First-principles data

Q: What does BEEF-vdW give for tetragonal CoNi2(001) surface (space group I41/amd, No. 141) (20.7 Å thick film)?
A: The magnetization M is 1.0 Bohr magnetons per atom.

Task: estimate the hybrid DFT (HSE06) result for orthorhombic CsGaBr4 (space group Pnma, No. 62).
Answer: unit-cell edge length a 12.55 Å, cell length b 7.655 Å, c lattice constant 10.30 Å, density 3.506 g/cc, average nearest-neighbor distance 2.594 Å and shortest interatomic distance 2.325 Å